First-principles data

substitutional fluorine impurity (F_O) in low-density (4.75 g cm⁻³) amorphous InGaZnO4, at an O site originally bonded to Ga at 1.83 Å, Ga at 1.85 Å, Zn at 1.90 Å by HISS (remark: a learned potential made the glass; not checked against measurements; one site in one model) => transition level below conduction band (+1/-1) -0.15 eV